Computed values

compound & case & theory & remark & quadrupole coupling C_Q of ¹⁷O [MHz] \\
\hline
amorphous indium zinc oxide with an atomic In:Zn ratio of 1:2 & O atom (bonded to 3 In and 1 Zn; 2.69 Å from the defect) at an O vacancy (charge +2; the missing O was bonded to 3 In and 2 Zn; nearest metals Zn at 2.2 Å, In at 2.4 Å, In at 2.4 Å, Zn at 2.4 Å and In at 2.6 Å) & HSE06 on r2SCAN geometries & such values missed their lab check; a learned potential made the glass & 1.72 \\